DFT results

crystal; case; theory; remark; result
bare α-Al2O3(0001); "C atom (in C2H5; bonded to 3 H and C; one of 2 alike) of reacted AlEt3 (split into C2H5Al (on O) and 2 × C2H5 (on Al)), coverage 0.73 per nm²"; r²SCAN ΔSCF on r²SCAN+rVV10 geometries; "its lab check passed, but had no case like this; other products may be lower"; C 1s binding energy (referenced to the vacuum level of the adsorbate-free surface, calibrated to one measured line) 288.70 eV
SiO2(101) (α-cristobalite, single SiOH: 4.9 nm⁻²); "C atom (in C3H7ClSi; bonded to 2 H, C and Si) of the adsorbed product of the step O-Si(nPr)Cl2* + H → O-Si(nPr)Cl* + HCl (earlier: Si(nPr)Cl3 binds at O-H and loses Cl as HCl), at a coverage of 0.61/nm²"; PBEsol ΔSCF on r²SCAN+rVV10 geometries; "its lab check passed, but had no case like this; the product may have lower forms"; C 1s binding energy (referenced to the vacuum level of the adsorbate-free surface, calibrated to one measured line) 290.03 eV
amorphous Si3N4 (NH2: 4.3 nm⁻², NH: 4.3 nm⁻²); "C atom (bonded to H, 2 C and Zr; one of 5 alike) of intact adsorbed ZrCp(NMe2)3, at a coverage of 0.86/nm²"; r²SCAN ΔSCF on r²SCAN+rVV10 geometries; "its lab check passed, but had no case like this; one small patch, and a learned potential made the glass; the surface is metastable, as it has a lower form; partly dissociated, with a bond stretched by over 18%; a bond of the surface opens"; C 1s binding energy (referenced to the vacuum level of the adsorbate-free surface, calibrated to one measured line) 289.56 eV
TiN(111), with a full layer of O in the places of the next N, and H on one O in three; "C atom (in C4HF5, which has no bond to the surface; bonded to 2 C and F) of reacted hexafluorobutadiene (split into C4HF5 (with H from the slab, with no bond to the surface) and HF (with H from the slab, with no bond to the surface)), coverage 1.08 per nm²"; RPBE ΔSCF on r²SCAN+rVV10 geometries; "its lab check passed, but had no case like this; an idealized termination; other products may be lower; a charge-transfer final state, so the main line may lie higher"; C 1s core-level binding energy (CLBE, Fermi-level reference, aligned to one measured peak) 287.16 eV
adsorbate-free Ru (0001) facet; "C atom (bonded to H and 2 C; one of 2 alike) of intact adsorbed MgCp2, at a coverage of 0.99/nm²"; RPBE ΔSCF on r²SCAN+rVV10 geometries; "its lab check passed, but had no case like this; partly dissociated, with a bond stretched by over 18%"; C 1s core-level binding energy (CLBE, Fermi-level reference, aligned to one measured peak) 284.30 eV
adsorbate-free Ir (111) facet; "C atom (in C8H13Pt; bonded to 3 H and Pt; one of 2 alike) of the adsorbed product of the step Pt(MeCp)Me3 → Pt(MeCp)Me2* + Me*, at a coverage of 0.98/nm²"; RPBE ΔSCF on r²SCAN+rVV10 geometries; "its lab check passed, but had no case like this; the product may have lower forms"; C 1s core-level binding energy (CLBE, Fermi-level reference, aligned to one measured peak) 283.11 eV
gaseous hexamethyldisilazane (SiMe3(NHSiMe3)); "C atom (bonded to 3 H and Si; one of 6 alike), isolated-molecule calculation"; PBEsol ΔSCF on r²SCAN+rVV10 geometries; -; "C 1s binding energy (referenced to the vacuum level, calibrated to one measured line) 289.66 eV; C 1s binding energy shift relative to C bonded to 4 H in gas-phase CH4 -1.18 eV"
bare monoclinic-phase HfO2 (001) substrate; C atom (bonded to 2 H, C and S) of intact adsorbed EtSH, at a coverage of 0.95/nm²; HSE06 ΔSCF on r²SCAN+rVV10 geometries; "its lab check passed, but had no case like this; the surface is metastable, as it has a lower form; at best metastable, as a reacted form is lower"; C 1s binding energy (referenced to the vacuum level of the adsorbate-free surface, calibrated to one measured line) 291.07 eV
Si(100)-(2×1):H,NH2 with one of each on every dimer and all NH2 along the same edge of the row; "C atom (bonded to H, 2 C and Mg; one of 7 alike) of intact adsorbed MgCp2, at a coverage of 0.85/nm²"; PBEsol ΔSCF on r²SCAN+rVV10 geometries; "its lab check passed, but had no case like this; partly dissociated, with a bond stretched by over 18%"; C 1s binding energy (referenced to the vacuum level of the adsorbate-free surface, calibrated to one measured line) 287.72 eV
bare monoclinic-phase ZrO2 (-111) substrate; "C atom (bonded to H, 2 C and Ru; one of 7 alike) of intact adsorbed Ru(EtCp)2, at a coverage of 0.75/nm²"; r²SCAN ΔSCF on r²SCAN+rVV10 geometries; its lab check passed, but had no case like this; C 1s binding energy (referenced to the vacuum level of the adsorbate-free surface, calibrated to one measured line) 289.99 eV
bare Pnma-NiSi(010) (shortest cell edge along b); "C atom (bonded to H and 2 C; one of 4 alike) of intact adsorbed benzotriazole, at a coverage of 0.89/nm²"; r²SCAN ΔSCF on r²SCAN+rVV10 geometries; "its lab check passed, but had no case like this; the thin slab distorts; the surface is metastable, as it has a lower form"; C 1s core-level binding energy (CLBE, Fermi-level reference, aligned to one measured peak) 284.51 eV
gaseous triethoxyphosphine (P(OEt)3); "C atom (bonded to 2 H, O and C; one of 3 alike), isolated molecule"; PBEsol ΔSCF on r²SCAN+rVV10 geometries; -; "C 1s binding energy (referenced to the vacuum level, calibrated to one measured line) 292.11 eV; C 1s binding energy shift relative to C bonded to 4 H in gas-phase CH4 1.27 eV"
bare β-Ga2O3(010); "C atom (in C2H5S; bonded to 3 H and C) of reacted EtSH (split into C2H5S (on Ga) and H (on O)), coverage 0.73 per nm²"; HSE06 ΔSCF on r²SCAN+rVV10 geometries; "its lab check passed, but had no case like this; the surface is metastable, as it has a lower form; other products may be lower"; C 1s binding energy (referenced to the vacuum level of the adsorbate-free surface, calibrated to one measured line) 290.69 eV
adsorbate-free Pt (111) facet; "C atom (in C3H9Si; bonded to 3 H and Si; one of 3 alike) of the adsorbed product of the step SiMe3(NMe2) → SiMe3* + NMe2*, at a coverage of 0.94/nm²"; r²SCAN ΔSCF on r²SCAN+rVV10 geometries; "its lab check passed, but had no case like this; the program warned about the relaxation's electronic state; the product may have lower forms"; C 1s core-level binding energy (CLBE, Fermi-level reference, aligned to one measured peak) 283.12 eV
Si0.5Ge0.5(100) with all dimers as OH–Si–Ge–H, alternating in orientation along the row; "C atom (in C3H9Si; bonded to 3 H and Si; one of 3 alike) of the adsorbed product of the step O-H* + SiMe3(NMe2) → O-SiMe3* + HNMe2, at a coverage of 0.82/nm²"; HSE06 ΔSCF on r²SCAN+rVV10 geometries; "its lab check passed, but had no case like this; one random arrangement of the alloy; the product may have lower forms"; C 1s binding energy (referenced to the vacuum level of the adsorbate-free surface, calibrated to one measured line) 288.73 eV
gaseous 2,4-dimethyl-1,3-pentadiene (Hdmpd); C atom (bonded to H and 2 C), isolated-molecule calculation; PBEsol ΔSCF on r²SCAN+rVV10 geometries; -; "C 1s binding energy (referenced to the vacuum level, calibrated to one measured line) 289.87 eV; C 1s binding energy shift relative to C bonded to 4 H in gas-phase CH4 -0.97 eV"